Calculated properties

barium hafnium titanium oxide Ba3HfTi2O9 (No. 25), (001)-plane biaxial strain: +0.8% by DFT-r2SCAN => mean electron mass 0.90 electron masses
strontium aluminum niobium oxide Sr4AlNbO8 (No. 12) by DFT-r2SCAN (remark: doubtful) => mean electron mass 1.07 electron masses
lutetium scandium fluoride LuScF6 (No. 164) by WC (remark: doubtful) => mean electron mass 6.78 electron masses
Mg2Se3TeZn2 (No. 6) by vdW-DF => mean electron mass 0.13 electron masses